GaN(10-10) with each topmost Ga capped by one OH and each topmost N by one H, etch step *Ga + *OH + HBr(g) → *Ga-Br + H2O(g) (HBr turning OH into H2O), periodic slab with a lateral area of 0.99 nm²
functional: r²SCAN+rVV10
remark: the saddle covers only a later part of the step; charges from the smooth valence density
AIM atomic charge of the reacting Ga at the TS geometry: 1.62 e
AIM atomic charge of the reacting O at the TS geometry: -1.34 e
AIM atomic charge of the reacting Br at the TS geometry: -0.62 e
AIM atomic charge of the reacting H at the TS geometry: 0.64 e

bare β-Ga2O3(010), reaction HfCl4 → HfCl3* + Cl* (dissociative adsorption), 1.37 nm² cell
functional: r²SCAN+rVV10
qB(reacting Ga, TS): 1.88 e
qB(reacting O, TS): -1.32 e
qB(reacting Hf, TS): 2.53 e
qB(reacting Cl, TS): -0.60 e

amorphous InGaZnO4 surface with an OH density of 6.9 nm⁻², reaction O-GaEt2* + H2O → O-GaEt(OH)* + C2H6 (co-reactant's ligand exchange; following O-H* + GaEt3 → O-GaEt2* + C2H6; the grafted Ga is bonded to two O of the surface), 1.16 nm² slab cell
functional: r²SCAN+rVV10
remark: one patch of a glass that a learned potential made
qB(reacting Ga, TS): 1.64 e
qB(reacting C, TS): -0.37 e
qB(reacting O, TS): -1.27 e
qB(reacting H, TS): 0.41 e